formula & space group & case & method & shear modulus [GPa] & Young's modulus [GPa] \\
\hline
hexagonal Laves phase Be$_2$V & - & non-spin-polarized & DFT-r2SCAN & 151 & 347 \\
intermetallic Ni$_2$CoAl & P4/mmm, #123 & - & DFT-r2SCAN & 92 & 238 \\